Calculated properties

With r2SCAN+rVV10, we obtain for an unsupported 8-cation-layer Hf0.5Zr0.5O2 (100) slab cleaved from the tetragonal P42/nmc phase (1 NH-for-O substitution(s) per 37 Å² surface cell on each side, layer-by-layer Hf/Zr ordering, indices of the 3.6 × 3.6 × 5.2 Å bulk cell) (remark: not checked against measurements; the film left that phase as it relaxed, and what it became depends on the search; rough, as the bare film leaves this phase) a formation energy per NH replacing one O of the pristine slab, using NH3 and producing H2O (negative if favorable) of 1.197 eV.

Calculations on a freestanding (001)-oriented HfO2 thin film 6 cation layers thick, cut from the ferroelectric orthorhombic Pca2_1 phase (polarization along c, per 26 Å² cell: 3 H2O on each side, 1 H⁺ removed from the positive side and added to the negative side) with PBEsol on r2SCAN+rVV10 geometries (remark: not checked against measurements; rough, as the bare film leaves this phase) yield a H2O adsorption energy per cell relative to the bare film (negative = favorable) of -7.053 eV.

With one-shot HSE06 on r2SCAN+rVV10 orbitals and geometries, we obtain for a freestanding (001)-oriented ZrO2 thin film 6 cation layers thick, cut from the ferroelectric orthorhombic Pca2_1 phase (polar direction [001], 1×2 periodicity, OH⁻/H⁺ adsorbed on the positive/negative surface, 2 of each ion per 53 Å² cell) (remark: not checked against measurements; rough, as the bare film leaves this phase) a total-energy change per pair of compensating surface charges, relative to the bare film, with H2O consumed (negative if favored) of -1.230 eV.